First-principles data

We ran r2SCAN meta-GGA on ScZrAuIn (space group #99) and found that its average QTAIM charge of Sc is 1.48 e, its average QTAIM charge of Zr is 1.18 e, its average QTAIM charge of Au is -1.59 e and its average QTAIM charge of In is -1.07 e.

We ran r2SCAN meta-GGA on Sr3In2GeSi (space group #44) and found that its Drude plasma frequency is 2.41 eV, its Fermi velocity vF (rms) is 5.14 ×10⁵ m/s, its electrical resistivity times electron MFP is 44.4 ×10⁻¹⁶ Ω m², its lowest plasma frequency ωp is 0.90 eV, its ωp,max is 3.02 eV and its ρ × λ (best axis) is 25.3 ×10⁻¹⁶ Ω m².

We ran r2SCAN meta-GGA on MnScInS4 (space group #74) and found that its largest magnetic moment from the spin density integrated over an atomic sphere is 4.32 μ_B and its E(best non-AM order) − E(best AM order) is -10 meV per magnetic atom.

When SrPt5As2 (space group #71) is calculated with r2SCAN meta-GGA, the enthalpy of formation is -0.54 eV atom⁻¹.

We ran r2SCAN meta-GGA on TaRuRhGa (space group #119) and found that its Ta 5d projected DOS at the Fermi level (states/eV per Ta atom) is 0.27, its Ru 4d projected DOS at the Fermi level (states/eV per Ru atom) is 0.29, its Rh 4d projected DOS at the Fermi level (states/eV per Rh atom) is 0.26, its Ga 4s projected DOS at the Fermi level (states/eV per Ga atom) is 0.014 and its Ga 4p projected DOS at the Fermi level (states/eV per Ga atom) is 0.13.

When CaBiO3 (space group R3) is calculated with r2SCAN meta-GGA, the average atomic basin volume of calcium from Bader analysis is 12.2 Å3, the average atomic basin volume of bismuth from Bader analysis is 16.2 Å3 and the average atomic basin volume of oxygen from Bader analysis is 15.2 Å3.

When K3HgPb4 (space group #59) is calculated with r2SCAN meta-GGA, the K 3p orbital occupancy per atom is 6.0, the K 3p-band center vs. EF (occupied states) is -15.93 eV, the Hg 5d orbital occupancy per atom is 9.9, the Hg 5d-band center vs. EF (occupied states) is -7.84 eV, the Pb 6s orbital occupancy per atom is 1.8 and the Pb 6s-band center vs. EF (occupied states) is -8.72 eV.

We ran r2SCAN+rVV10 on VRuBi (space group #129) and found that its average QTAIM charge of V is 0.77 e, its average QTAIM charge of Ru is -0.92 e and its average QTAIM charge of Bi is 0.14 e.

We ran r2SCAN meta-GGA on SnP2O7 (space group #14) and found that its theoretical smallest same-k valence-to-conduction gap with SOC is 5.11 eV.

We ran r2SCAN meta-GGA on TiFe14Ga (space group #65) and found that its mean atomic volume is 12.0 Å³/atom.

We ran r2SCAN+rVV10 shifted to the HSE06 gap on PbLa2Br8 (space group #12) and found that its refractive index at 589 nm at 41° to the c axis is 2.05, its refractive index nb at 589 nm is 2.20 and its index of refraction at 589 nm along a principal axis tilted 41° from a is 2.21.

We ran r2SCAN meta-GGA on Y6FeSi2S14 (space group P3) and found that its electron effective mass m* is 34.00 mₑ.